Computed values

NaNi2S3 (R-3m) by r²SCAN → calculated energy band gap 0.7 eV
cubic nickelous oxide by r²SCAN → mass density 6.88 g cm⁻³, decomposition energy (negative if stable) -98 meV atom⁻¹, crystal binding energy relative to isolated atoms 4.91 eV atom⁻¹; vs measured: density 6.67 g/cm³ (bunsenite), cohesive energy 915 kJ/mol, or 4.74 eV per atom (heats of formation)